First-principles data

| crystal | method | remark | result |
|---|---|---|---|
| orthorhombic CaZrO₃(001) deposited on tetragonal CuInSe₂(110) | r2SCAN+rVV10 with HSE06 band edges | - | valence band offset E_v(CaZrO₃) − E_v(CuInSe₂) -2.57 eV; conduction band offset E_c(CaZrO₃) − E_c(CuInSe₂) 2.32 eV |
| ML MoSSe (S side down) contacted by Ti(0001) | r2SCAN+rVV10 | the sheet didn't stay whole | ideal work of separation (unrelaxed) 2.92 J/m^2; equilibrium interlayer distance d_eq 1.87 Å; WF of the contact 4.66 eV; vacuum-level shift ΔE_vac upon sheet adsorption -0.384 eV |
| film of β′-TaRu(101) on cubic GaP(110) | r2SCAN+rVV10 with HSE06 band edges | this method failed a lab check: a barrier's change between two metals on one substrate | n-type Schottky barrier 0.810 eV; p-type Schottky barrier 1.40 eV |
| hexagonal K₃P(0001) deposited on hexagonal MoTe₂(0001) | r2SCAN+rVV10 | - | work of separation W_sep 0.439 J/m^2; shortest interatomic distance across the interface 3.49 Å; interfacial dipole shift -2.32 eV |
| rock-salt KF(100) deposited on rhombohedral MoS₂(0001) | r2SCAN+rVV10 with HSE06 band edges | - | valence band offset E_v(KF) − E_v(MoS₂) -2.38 eV; conduction band offset E_c(KF) − E_c(MoS₂) 4.61 eV |
| trigonal SnSe₂(0001) deposited on cubic SrTiO₃(100) | r2SCAN+rVV10 | - | work of separation W_sep 0.420 J/m^2; shortest interatomic distance across the interface 3.19 Å |
| tetragonal Ba₂Nb₅O₉(001) deposited on cubic TiN(100) | r2SCAN+rVV10 | - | work of separation W_sep 2.70 J/m^2; shortest interatomic distance across the interface 2.09 Å; work function of Ba₂Nb₅O₉ minus that of TiN 0.463 eV |
| tetragonal Na₃PaF₈(001) deposited on defect chalcopyrite ZnAl₂Se₄(100) | r2SCAN+rVV10 with HSE06 band edges | - | valence band offset E_v(Na₃PaF₈) − E_v(ZnAl₂Se₄) -0.765 eV; conduction band offset E_c(Na₃PaF₈) − E_c(ZnAl₂Se₄) 2.31 eV |
| cubic LaS(100) deposited on bcc V(100) | r2SCAN+rVV10 | - | work of separation W_sep 1.99 J/m^2; shortest interatomic distance across the interface 2.49 Å; work function of LaS minus that of V -1.75 eV |
| tetragonal FePd(100) deposited on palmierite-type Ba₃P₂O₈(011̄5), fit 2 | r2SCAN+rVV10 | - | shortest interatomic distance across the interface 2.05 Å; interfacial dipole shift 1.27 eV |
| cubic LaSb(100) deposited on tetragonal HgI₂(001) | r2SCAN+rVV10 | this method failed a lab check: work of separation | work of separation W_sep 0.507 J/m^2 |
| P-3m1 La2O3(0001) on C2/m As2Te3(100) | r2SCAN+rVV10 | - | work of separation W_sep 0.245 J/m^2; shortest interatomic distance across the interface 2.99 Å; interfacial dipole shift -0.0188 eV |
| tetragonal Cu₂CdSnS₄(001) deposited on cubic YN(100) | r2SCAN+rVV10 | - | work of separation W_sep 1.02 J/m^2; shortest interatomic distance across the interface 1.94 Å; interfacial dipole shift 1.17 eV |
| Bi(0001) on B2O3(01−11) (trigonal boria structure) | r2SCAN+rVV10 | this method failed a lab check: a work of adhesion's change between two substrates | work of separation W_sep 0.190 J/m^2; min(W_sep, 2γ_metal) 0.189 J/m^2; wetting angle θ 113 ° |
| bilayer of NbSe₃ | r2SCAN+rVV10 | - | interfacial normal stiffness 76.3 GPa/nm; k_s 17.2 GPa/nm; vertical gap between the layers' outermost atomic centres 3.14 Å |
| cubic ZnSe(110) deposited on orthorhombic ScAlO₃(100) | r2SCAN+rVV10 | - | work of separation W_sep 0.549 J/m^2; shortest interatomic distance across the interface 1.98 Å; interfacial dipole shift 0.808 eV |